Simulation summary

Formula; Space group; Case; Theory; Remark; Near-Fermi-level density of states (DOS, window half-width ≈ 0.4 eV) [states/eV per atom]
body-centered cubic Mo; -; -; DFT-r2SCAN; -; 0.598
HfZrW2O8; C222; -; DFT-r2SCAN; -; 0.416
δ′-NbN; -; Ta incorporated on the Nb sublattice (Ta(Nb)), x_Ta = 25%; optB88-vdW; -; 0.204
Pt₆SiGe₂; P6̄; -; DFT-r2SCAN; -; 0.211
NbWSe2S2; Pm; -; DFT-PBEsol; doubtful; 0.455
Ti₄Zr₄N₅; P4̄m2; -; DFT-r2SCAN; -; 0.574
Heusler LiPd2Ge; Fm-3m; -; DFT-PBEsol; -; 0.459
VZrSi₄; F222; -; SCAN; -; 0.308
ordered PtNiGe₀.₅Si₁.₅; P4mm; at a (001) biaxial strain of -2%; DFT (LDA); -; 0.295
GeSiCSn; R3m; -; DFT-PBE; -; 0.219
MoZrS₄; P6̄m2; -; r²SCAN+D3(BJ); doubtful; 0.158
NbSi₃C₄; R3m; -; LAK; doubtful: the average over energy may be far from the value at the Fermi level itself, and can even change the other way; 0.252
C15 V₂Hf; Fd3̄m; -; r²SCAN+rVV10; doubtful; 1.819
delta-TiN; -; -; AM05; doubtful: the k-mesh, or the interpolation on it, may be too coarse; 0.394
Hf₂CN; R3̄m; -; DFT-PBE; -; 0.211
AuPt₃; Cmmm; Ag incorporated on the Pt sublattice (Ag(Pt)) (next to 2 Au and 10 Pt), x_Ag = 8.33%; WC; -; 1.009